First-principles data

In the lab, Ru (P63/mmc) shows a work function of 4.8 eV (approximate). We ran AM05 on the (11-20) surface of Ru (R-3m) (4.0 Å film) and found that its work function is 4.1 eV. When the (110) Sc2PdAg surface (Fm-3m, #225) (9.4 Å film) is calculated with DFT (PBEsol), the work function is 3.5 eV. When a Ni atom occupying a Sn lattice site in rock-salt tin telluride (1 in 16) is calculated with PBEsol+DMFT, the largest lasting moment of a d shell in the paramagnet is 0.011 μB and the largest instantaneous moment of a d shell is 0.499 μB. We ran DFT (PBEsol) on ZrNb3V8 (P3m1, #156) and found that its density of states within about 0.4 eV of the Fermi level is 1.144 states/eV per atom.